{"compound": "Hf(OtBu)4 adsorbed on bare TiN(100)", "system": "coverage 0.56 per nm², intact", "method": "rev-vdW-DF2", "remark": "the same calculation in r2SCAN+rVV10 missed its lab check", "adsorption energy (negative if bound) [eV]": -2.95}
{"compound": "SiCl4 adsorbed on amorphous SiO2 with 2.1 OSiMe3 and 2.1 OH per nm²", "system": "coverage 0.69 per nm², intact", "method": "RPBE-D3//r2SCAN+rVV10", "remark": "not checked against measurements; one small patch, and a learned potential made the glass", "adsorption energy (negative if bound) [eV]": -0.38}
{"compound": "atomic F adsorbed on bare amorphous Al2O3", "system": "coverage 0.90 per nm²", "method": "r2SCAN+rVV10", "remark": "not checked against measurements; one small patch, and a learned potential made the glass; a bond of the surface opens", "adsorption energy (negative if bound) [eV]": -3.33, "ΔE_ads relative to ½ F2(g) [eV]": -2.47}
{"compound": "N2O adsorbed on Co(0001)", "method": "rev-vdW-DF2", "remark": "this method missed its lab check; some starts fell apart, so it may be short-lived", "adsorption energy E_ads (negative = bound) [eV]": -0.82, "energy of formation from NH3(g), H2O(g) and H2(g) [eV]": 3.57}
{"compound": "SiI3OCH(CH3)2* on Si-terminated C54-TiSi2(111)", "method": "optB88-vdW//rev-vdW-DF2", "remark": "the same calculation in rev-vdW-DF2 missed its lab check", "adsorption energy E_ads (negative = bound) [eV]": -0.96, "formation energy referenced to gas-phase CH4, H2O, SiH4, HI and H2 [eV]": -1.94}
{"compound": "N adatom on clean Rh(111)", "system": "coverage 1.01 per nm²", "method": "rev-vdW-DF2", "remark": "the same calculation in r2SCAN+rVV10 missed its lab check", "adsorption energy (negative if bound) [eV]": -5.64, "ΔE_ads relative to ½ N2(g) [eV]": -0.48}
{"compound": "EtOH adsorbed on Si(111), with one CH3 on each top Si atom", "system": "coverage 0.87 per nm², intact", "method": "ωB97M-V//r2SCAN+rVV10", "remark": "not checked against measurements", "adsorption energy (negative if bound) [eV]": -0.25}
{"compound": "Mo(NMe2)4 adsorbed on amorphous HfO2 with 6.7 OH per nm²", "system": "coverage 0.84 per nm², intact", "method": "RPBE-D3//r2SCAN+rVV10", "remark": "not checked against measurements; one small patch, and a learned potential made the glass; at best metastable, as a reacted form is lower in r2SCAN+rVV10", "adsorption energy (negative if bound) [eV]": -0.97}
{"compound": "Si2H6 adsorbed on a free monolayer of MoS2, with one top S in 16 missing", "system": "coverage 0.72 per nm², intact", "method": "rev-vdW-DF2//r2SCAN+rVV10", "remark": "not checked against measurements; at best metastable, as a reacted form is lower in r2SCAN+rVV10", "adsorption energy (negative if bound) [eV]": -0.35}
{"compound": "Me2NNH2 adsorbed on bare Cu(111)", "system": "coverage 1.14 per nm², intact", "method": "r2SCAN+rVV10", "remark": "this method missed its lab check", "adsorption energy (negative if bound) [eV]": -1.15}
{"compound": "HF on the fluorinated rutile SnO2(110) surface carrying 4.7 terminal and 4.7 bridging F atoms per nm²", "system": "coverage 0.78 per nm², intact", "method": "RPA@PBEsol//r2SCAN+rVV10", "remark": "not checked against measurements; depends on the slab's thickness", "adsorption energy (negative if bound) [eV]": -0.31}
{"compound": "SiH4 adsorbate on an InP(100)-(2×2) slab ending in P dimers that each hold one H atom", "system": "coverage 0.72 per nm², intact", "method": "r2SCAN+rVV10", "remark": "not checked against measurements", "adsorption energy (negative if bound) [eV]": -0.29}
{"compound": "AsH3 adsorbed on OH-terminated 4H-SiC(0001), with one OH on each top Si atom", "system": "coverage 1.02 per nm², intact", "method": "RPBE-D3//r2SCAN+rVV10", "remark": "not checked against measurements; an idealized termination", "adsorption energy (negative if bound) [eV]": -0.20}
{"compound": "BuOH adsorbed on β-Si3N4(0001) with 6.0 NH2 and 6.0 NH per nm²", "system": "coverage 0.67 per nm², intact", "method": "ωB97M-V//r2SCAN+rVV10", "remark": "not checked against measurements", "adsorption energy (negative if bound) [eV]": -0.71}
{"compound": "NH adsorbed on bare RuAl(110)", "system": "coverage 1.00 per nm², intact", "method": "RPBE", "remark": "the same calculation in r2SCAN+rVV10 missed its lab check", "adsorption energy (negative if bound) [eV]": -4.49}
{"compound": "aniline adsorbed on hydroxylated bixbyite Y2O3(111), with 3.1 bridging OH per nm²", "system": "coverage 0.52 per nm², intact", "method": "r2SCAN+rVV10", "remark": "not checked against measurements; a bond of the surface opens", "adsorption energy (negative if bound) [eV]": -1.44}
{"compound": "NH3 adsorbed on Co/Si-terminated CoSi(100)", "method": "r2SCAN+rVV10//rev-vdW-DF2", "remark": "the same calculation in rev-vdW-DF2 missed its lab check; the slab's lower magnetic state isn't used", "adsorption energy E_ads (negative = bound) [eV]": -1.38}
{"compound": "trisilylamine adsorbed on fluorinated β-Ga2O3(010), with 2.9 terminal F and 8.7 bridging F per nm²", "system": "coverage 0.73 per nm², intact", "method": "rev-vdW-DF2//r2SCAN+rVV10", "remark": "not checked against measurements; the surface is metastable, as it has a lower form; at best metastable, as a reacted form is lower in r2SCAN+rVV10", "adsorption energy (negative if bound) [eV]": -1.10}
{"compound": "WF6 on the bare tungsten (110) surface", "system": "coverage 0.88 per nm², intact", "method": "r2SCAN+rVV10", "remark": "this method missed its lab check; at best metastable, as a reacted form is lower in r2SCAN+rVV10", "adsorption energy (negative if bound) [eV]": -2.19}
{"compound": "Hf(OMe)4 adsorbed on Ru(0001), with a quarter layer of O in hcp hollows (2×2)", "system": "coverage 0.99 per nm², intact", "method": "vdW-DF2", "remark": "not checked against measurements; counts from the monomer, though the vapour can be largely dimers", "adsorption energy (negative if bound) [eV]": -1.82}
{"compound": "(CH3)2NNH2 adsorbed on Hf/N-terminated HfN(100)", "method": "RPBE//rev-vdW-DF2", "remark": "the same calculation in rev-vdW-DF2 missed its lab check; the program warned about an electronic state", "adsorption energy E_ads (negative = bound) [eV]": -0.29, "energy of formation from CH4(g), NH3(g) and H2(g) [eV]": 3.63}
{"compound": "tBuNH2 adsorbed on bare NiSi(010), in the setting Pnma, whose b is the shortest axis", "system": "coverage 0.89 per nm², intact", "method": "r2SCAN+rVV10", "remark": "not checked against measurements; the thin slab distorts; the surface is metastable, as it has a lower form", "adsorption energy (negative if bound) [eV]": -1.83}
{"compound": "AlCl(ads) on Al-terminated CuAl2(001), θ phase", "method": "rev-vdW-DF2", "remark": "this method missed its lab check", "adsorption energy E_ads (negative = bound) [eV]": -1.69, "formation energy w.r.t. Al(s) + HCl(g) + H2(g) [eV]": -1.30}
{"compound": "HfI4 adsorbed on hydroxylated m-ZrO2(-111), 4.5 bridging OH nm⁻²", "system": "coverage 0.75 per nm², intact", "method": "rev-vdW-DF2//r2SCAN+rVV10", "remark": "not checked against measurements; a bond of the surface opens", "adsorption energy (negative if bound) [eV]": -2.76}
{"compound": "SiMe4 adsorbed on bare Ge(100), with buckled dimers (p(2×2))", "system": "coverage 0.78 per nm², intact", "method": "RPBE-D3//r2SCAN+rVV10", "remark": "the same calculation in r2SCAN+rVV10 missed its lab check", "adsorption energy (negative if bound) [eV]": -0.43}
{"compound": "CH3CHCH2_ads on molybdenum (110)", "method": "rev-vdW-DF2", "remark": "this method missed its lab check", "adsorption energy E_ads (negative = bound) [eV]": -1.74, "energy of formation from CH4(g) and H2(g) [eV]": 1.10}
{"compound": "SiCl4 adsorbed on OH/H2O-terminated GaN(0001), 3 OH and 1 H2O per 4 top Ga atoms", "system": "coverage 0.95 per nm², intact", "method": "r2SCAN+rVV10", "remark": "not checked against measurements; partly dissociated, with a bond stretched by over 18%; the slab has an unscreened polarization field; the surface is metastable, as it has a lower form; at best metastable, as a reacted form is lower in r2SCAN+rVV10; a bond of the surface opens", "adsorption energy (negative if bound) [eV]": -0.76}
{"compound": "I2* on Si-terminated NbSi2(10-12)", "method": "optB88-vdW//rev-vdW-DF2", "remark": "the same calculation in rev-vdW-DF2 missed its lab check; some starts fell apart, so it may be short-lived", "adsorption energy E_ads (negative = bound) [eV]": -0.76, "energy of formation from HI(g) and H2(g) [eV]": -0.81}
{"compound": "Ta(NMe2)5 adsorbed on Ir(111), with a quarter layer of O in fcc hollows (2×2)", "system": "coverage 0.98 per nm², intact", "method": "r2SCAN+rVV10", "remark": "not checked against measurements; at best metastable, as a reacted form is lower in r2SCAN+rVV10", "adsorption energy (negative if bound) [eV]": -2.19}
{"compound": "SiMe3(NEt2) adsorbed on bare monoclinic WO3(001)", "system": "coverage 0.92 per nm², intact", "method": "r2SCAN+rVV10", "remark": "not checked against measurements; the gap nearly closes, so it's sensitive to the cell and method; at best metastable, as a reacted form is lower in r2SCAN+rVV10", "adsorption energy (negative if bound) [eV]": -1.07}
{"compound": "XeF2 on the fluorinated rutile TiO2(110) surface carrying 5.2 terminal and 5.2 bridging F atoms per nm²", "system": "coverage 0.87 per nm², intact", "method": "HSE06-D3//r2SCAN+rVV10", "remark": "not checked against measurements; depends on the slab's thickness; the surface is metastable, as it has a lower form", "adsorption energy (negative if bound) [eV]": -0.33}
{"compound": "SiI3N(C(CH3)(NCH(CH3)2))(CH(CH3)2) on Si-terminated CoSi2(111)", "method": "RPBE//rev-vdW-DF2", "remark": "the same calculation in rev-vdW-DF2 missed its lab check; a lower, chelated state may have been missed", "adsorption energy E_ads (negative = bound) [eV]": 1.05, "formation energy referenced to gas-phase CH4, NH3, SiH4, HI and H2 [eV]": 7.56}